Simulation summary

Task: estimate the ωB97M-V//r2SCAN+rVV10 result for HCl-adsorbed hydroxylated anatase TiO2 (001) surface, 4.7 terminal OH groups/nm² (0.78 intact molecules per nm²) (remark: not checked against measurements; the real surface's reconstruction is left out).
Answer: adsorption energy (negative if bound) -0.38 eV

Task: estimate the RPA@PBEsol//r2SCAN+rVV10 result for HfCl4 adsorbed on amorphous HfO2 with 6.7 OH per nm² (coverage 0.84 per nm², intact) (remark: not checked against measurements; one small patch, and a learned potential made the glass).
Answer: adsorption energy (negative if bound) -2.64 eV